Formula, Case, Theory, Bader charge of the reacting In atom at the transition state [e], Bader charge of the reacting N atom at the transition state [e]
"InN (101̄0) surface, otherwise clean", "reaction NH3(g) + H* → NH2* + H2(g) (exchange with a surface group; the molecule's H atom bonds to the surface group's H atom, and the rest of the molecule stays on the surface) at a surface In atom, 1.61 nm² cell", r2SCAN+rVV10, 1.57, -1.25